LAK gives oxygen vacancy defect in a monoclinic-phase HfO$_{2}$(010) capacitor with top and bottom TiN(001) electrodes and 3.7 more oxygen atoms per nm² (site in the monoclinic-phase HfO$_{2}$ film with 3 Hf bonds, 4.7 Å from the electrode's outermost plane at interface 1, 9.4×10¹³ cm⁻²) (remark: one site in one model; the charge is unsure) a defect charge q for the Fermi level at that of the electrode of 2 e.